{"formula": "2H-MoS2 (P63/mmc) with Zr on 12.5% of the Mo sites (2.3×10²¹ cm⁻³)", "case": "bulk layered crystal, periodic array of neutral dopants, at the undoped r2SCAN+rVV10 lattice, no spin-orbit coupling", "xc": "TASK on r²SCAN+rVV10 geometries", "remark": "not checked against measurements", "distance of the Fermi level below the top of the valence band when as many holes are added to the undoped host's rigid bands [eV]": 0.917, "g(EF) of the undoped host in the rigid-band model at equal hole concentration [per eV per cm³]": 1.7e+22}
{"formula": "GaAlAs2 (P-4m2) with Zn on 12.5% of the Al sites (1.4×10²¹ cm⁻³)", "case": "ordered alloy, periodic array of neutral dopants, at the undoped r2SCAN lattice, no spin-orbit coupling", "xc": "TASK on r²SCAN geometries", "remark": "not checked against measurements", "E_VBM − EF of the pure host at equal hole concentration with a homogeneous compensating background charge [eV]": 0.294}
{"formula": "BAs (F-43m) with Zn on 6.25% of the B sites (2.3×10²¹ cm⁻³)", "case": "periodic array of neutral dopants, at the undoped r2SCAN lattice, no spin-orbit coupling", "xc": "HSE06 on r²SCAN geometries", "remark": "not checked against measurements", "distance of the Fermi level below the top of the valence band when as many holes are added to the undoped host's rigid bands [eV]": 0.592, "g(EF) of the undoped host in the rigid-band model at equal hole concentration [per eV per cm³]": 6.4e+21}
{"formula": "F-43m phase of InAs with Ca-for-In substitution at 6.25% of the In positions (doping level 1.1×10²¹ cm⁻³)", "case": "ordered neutral dopants, r2SCAN+rVV10 lattice parameters of the pristine host, spin-orbit coupling neglected", "xc": "r²SCAN", "remark": "not checked against measurements", "distance of the Fermi level below the top of the valence band when as many holes are added to the undoped host's rigid bands [eV]": 0.282, "g(EF) of the undoped host in the rigid-band model at equal hole concentration [per eV per cm³]": 6.3e+21}
{"formula": "γ-polytype InSe (R3m) where As occupies 3.12% of the Se sites, dopant density 5.3 × 10²⁰ cm⁻³", "case": "bulk, supercell with neutral dopants, site next to 3 In in the lower (−z) half-layer, fixed undoped r2SCAN+rVV10 lattice, Wyckoff site symmetry 3m, spin-orbit coupling omitted", "xc": "HSE06 on r²SCAN+rVV10 geometries", "remark": "not checked against measurements; another form is close in energy, and other methods may prefer it", "depth of the Fermi level below the VBM [eV]": 0.282, "height of the conduction-band minimum (CBM) above the Fermi energy [eV]": 1.252}
{"formula": "InSb (space group F-43m) doped with 9.0×10²⁰ cm⁻³ C occupying 6.25% of the Sb sublattice", "case": "ordered neutral dopants, r2SCAN+rVV10 lattice parameters of the pristine host, spin-orbit coupling neglected", "xc": "LAK on r²SCAN geometries", "remark": "not checked against measurements", "distance of the Fermi level below the top of the valence band when as many holes are added to the undoped host's rigid bands [eV]": 0.305, "g(EF) of the undoped host in the rigid-band model at equal hole concentration [per eV per cm³]": 4.9e+21}
{"formula": "c-Ge (Fd-3m) at a substitutional Zn doping level of 6.8×10²⁰ cm⁻³ (atomic fraction 1.56%)", "case": "regularly spaced neutral dopants, constrained to the pristine r2SCAN cell, no SO coupling, CBM assigned to the L point", "xc": "r²SCAN", "remark": "not checked against measurements", "distance of the Fermi level below the top of the valence band when as many holes are added to the undoped host's rigid bands [eV]": 0.495, "g(EF) of the undoped host in the rigid-band model at equal hole concentration [per eV per cm³]": 4.8e+21}
{"formula": "SiGe (space group F-43m) doped with 7.3×10²⁰ cm⁻³ Zn occupying 3.12% of the Si sublattice", "case": "ordered alloy, periodic dopants in charge state q = 0, undoped lattice parameters from r2SCAN, w/o SOC", "xc": "r²SCAN", "remark": "not checked against measurements", "distance of the Fermi level below the top of the valence band when as many holes are added to the undoped host's rigid bands [eV]": 0.451, "g(EF) of the undoped host in the rigid-band model at equal hole concentration [per eV per cm³]": 5.5e+21}
{"formula": "Mg-substituted InAlP2 (P-4m2, 12.5% of the In sublattice, dopant concentration 1.4×10²¹ cm⁻³)", "case": "ordered alloy, periodic dopants in charge state q = 0, undoped lattice parameters from r2SCAN, w/o SOC", "xc": "TASK on r²SCAN geometries", "remark": "not checked against measurements", "E_VBM − EF of the pure host at equal hole concentration with a homogeneous compensating background charge [eV]": 0.303}
{"formula": "2H-WSe2 (P63/mmc) with Sb on 2.08% of the Se sites (6.7×10²⁰ cm⁻³)", "case": "bulk layered crystal, periodic array of neutral dopants, at the undoped r2SCAN+rVV10 lattice, no spin-orbit coupling", "xc": "LAK on r²SCAN+rVV10 geometries", "remark": "not checked against measurements; the sampled k-points may miss some valleys", "depth of the Fermi level below the VBM [eV]": 0.249, "height of the conduction-band minimum (CBM) above the Fermi energy [eV]": 1.400}
{"formula": "CdTe (space group F-43m) doped with 2.3×10²⁰ cm⁻³ Na occupying 1.56% of the Cd sublattice", "case": "ordered neutral dopants, r2SCAN+rVV10 lattice parameters of the pristine host, spin-orbit coupling neglected", "xc": "TASK on r²SCAN geometries", "remark": "not checked against measurements", "distance of the Fermi level below the top of the valence band when as many holes are added to the undoped host's rigid bands [eV]": 0.081, "g(EF) of the undoped host in the rigid-band model at equal hole concentration [per eV per cm³]": 4.3e+21}
{"formula": "ZnTe (F-43m) with As on 1.56% of the Te sites (2.8×10²⁰ cm⁻³)", "case": "periodic array of neutral dopants, at the undoped r2SCAN+rVV10 lattice, no spin-orbit coupling", "xc": "TASK on r²SCAN geometries", "remark": "not checked against measurements", "distance of the Fermi level below the top of the valence band when as many holes are added to the undoped host's rigid bands [eV]": 0.104, "g(EF) of the undoped host in the rigid-band model at equal hole concentration [per eV per cm³]": 4.1e+21}